{"compound": "4H-SiC (P63mc) with As on 6.25% of the Si sites (3.0×10²¹ cm⁻³)", "system": "periodic array of neutral dopants, site beside 4 C (quasi-cubic), at the undoped r2SCAN lattice, site symmetry 3m, no spin-orbit coupling", "method": "HSE06 on r²SCAN geometries", "remark": "not checked against measurements", "calculated undoped band-gap energy Eg0 [eV]": 3.137}
{"compound": "Fd-3m Si_(1−x)Ga_x with x = 0.781% (3.9×10²⁰ substitutional Ga atoms per cm³)", "system": "periodic array of neutral dopants, at the undoped r2SCAN lattice, no spin-orbit coupling", "method": "r2SCAN meta-GGA", "remark": "not checked against measurements", "calculated undoped band-gap energy Eg0 [eV]": 0.779}
{"compound": "GaN (P63mc) with Sn on 2.08% of the Ga sites (9.2×10²⁰ cm⁻³)", "system": "periodic array of neutral dopants, at the undoped r2SCAN lattice, no spin-orbit coupling", "method": "r2SCAN meta-GGA", "remark": "not checked against measurements", "calculated undoped band-gap energy Eg0 [eV]": 2.326}
{"compound": "bulk GaAs (F-43m) in which 1.56% of the arsenic sites are occupied by bismuth (impurity density 3.4×10²⁰ cm⁻³)", "system": "periodic array of neutral dopants, at the undoped r2SCAN lattice, no spin-orbit coupling", "method": "LAK on r²SCAN geometries", "remark": "not checked against measurements", "calculated undoped band-gap energy Eg0 [eV]": 1.416, "calculated HOMO–LUMO gap of the doped supercell over the sampled k-points [eV]": 1.361}